First-principles data

DFT-PBEsol gives Ga₂AgPd₂Sc [P-3m1, trigonal] a lowest optical phonon frequency at Γ (imaginary shown as negative) of 62.08 1/cm.

DFT-PBEsol gives Fe4Pt3Ni [P4/mmm] a lowest optical phonon frequency at Γ (imaginary shown as negative) of 57.36 1/cm.